Calculated properties

An In atom (neighbours O at 2.09, 2.12, 2.21, 2.26 and 2.27 Å; nearest metal Ga at 2.93 Å; 2.42 Å from the defect) at an O vacancy holding one H (charge 0; as H on metal; the missing O was bonded to 1 In, 1 Ga and 2 Zn; nearest metals Ga at 1.8 Å, Zn at 2.1 Å, In at 2.4 Å, Zn at 2.6 Å and Ga at 2.6 Å) in a-InGaZnO₄ model prepared by cooling at 270 K/ps was studied in DFT (r2SCAN) (remark: a learned potential made the glass; this form is never the stable one in HSE06), where its site-projected s spin magnetisation (PAW sphere) equals 0.053 electrons, its atomic p spin population (PAW sphere) equals 0.064 electrons and its d component of the site-projected spin magnetisation (PAW sphere) equals 0.015 electrons.